First-principles data

Formula & Symmetry & Case & Theory & Remark & Result \\
\hline
Sc6PtBi2 & P31m, #157 & Pt_i⁰ defect, 27-atom cell & optB88-vdW & - & density of states within about 0.4 eV of the Fermi energy 1.016 states/eV per atom \\
In2GeTe & I-42d, #122 & (110)-oriented surface, 4.5 Å film & LDA & - & VBM depth below vacuum 5.08 eV \\
Ba6PtNi & P-31c & (10-10) surface, 13.2 Å film & BEEF-vdW & - & computed electronic band gap 0.00 eV \\
SiBiTe3 & - & sheet & HISS & - & computed largest energy gap near the Fermi level 2.323 eV; computed E_LUMO − E_HOMO 2.323 eV \\
SnSi8C & Cm, #8 & v_Si⁰ defect (site 1 of 8), 30-atom cell & mBEEF & - & density of states within about 0.4 eV of the Fermi energy 0.288 states/eV per atom \\
In2Au2Sn & P-3m1 & (10-11) surface, 10.1 Å film & r2SCAN & - & E_vac − EF 4.35 eV \\
BaSrAgSb & F-43m, #216 & Sr_Sb⁰ defect, 32-atom cell, from the pure elements & SevenNet-0 (machine-learned potential) & - & defect formation enthalpy ΔHf 2.12 eV \\
ZrS & P4/nmm & Li substituting for Zr, 25% Li & HSE06 & - & density of states within about 0.4 eV of the Fermi energy 0.282 states/eV per atom \\
chalcopyrite CuGaS2 & - & Nb_Cu defect, 1 in 10 & PBEsol+DMFT & - & maximum long-time d-shell magnetic moment in the paramagnetic phase 0.205 μB; max. instantaneous d moment 1.401 μB \\
Fe6GeGa & P-6m2, #187 & - & HSE06 & doubtful & heat of formation -0.10 eV atom⁻¹ \\
KAlS2 & C2/c, #15 & - & HSE06 & - & lattice constant a 8.018 angstrom; b 10.87 angstrom; lattice parameter c 5.822 angstrom; theoretical density 1.962 g/cm³; mean nearest-neighbour (NN) spacing 2.497 angstrom; β angle of the conventional unit cell 119.7 degrees \\
Ga5N2P3 & Imm2 & (100) surface, 5.4 Å film & HSE06 & - & computed electronic band gap 1.49 eV \\
TiW6 & R-3, #148 & (11-20)-oriented surface, 17.6 Å film & PBEsol & - & E_vac − EF 4.60 eV \\
Sc4Ru2GaSn & R-3m, #166 & As_Sn defect, 1 in 4 & MACE-MPA-0 (machine-learned potential) & - & energy of substitution -0.62 eV \\
AgMnBr3 & C2/m, #12 & - & SOGGA & doubtful & electron band mass 1.66 m_e \\
ScInCrF6 & C2 & - & HSE06 & - & lattice constant a 5.847 angstrom; b 9.512 angstrom; lattice parameter c 5.976 angstrom \\
Ta2NbVN4 & P-6m2, #187 & B_N defect (next to 3 Ta and 3 V), 1 in 16 & SCAN+rVV10 & doubtful: it includes the strain energy of another functional's geometry & energy of substitution 3.29 eV \\
Ti3VGe4Si4 & C2, #5 & - & SOGGA11 & - & density of states within about 0.4 eV of the Fermi energy 0.361 states/eV per atom \\
Y2FeGa6 & - & (111) surface slab, about 15 Å thick (on the ordered crystal's own axes), with Zn for the outermost Ga & HSE06 & - & magnetic moment 0.32 Bohr magnetons per atom \\
Cu2CdGeSe4 & Pc & Ag substituting for Cd, 1 in 4 & r2SCAN & - & lattice constant a 6.639 angstrom; b 6.986 angstrom; lattice parameter c 10.33 angstrom; average distance from the dopant site to its 4 nearest neighbors 2.616 angstrom; relative change in mean atomic volume -0.697 % \\
Rb3NbS2Te2 & Fmm2, #42 & - & LDA & doubtful & hole conductivity effective mass (directional harmonic mean) 0.895 m_e \\
NbPd6Cu & P4/mmm, #123 & Pd_Cu⁰ defect, 32-atom cell, from the pure elements & HSE06 & doubtful: it includes the strain energy of another functional's geometry & defect formation enthalpy ΔHf 0.26 eV \\
WIr2Co & Amm2, #38 & - & LDA & - & density of states within about 0.4 eV of the Fermi energy 0.723 states/eV per atom; spin polarisation of the electronic states near the Fermi level 0.49 %; maximum spin magnetic moment on a single atom 0.169 μB \\
CdGa2HfO6 & P-3m1, #164 & (10-10)-oriented surface, 5.9 Å film & PBEsol & - & VBM depth below vacuum 5.87 eV \\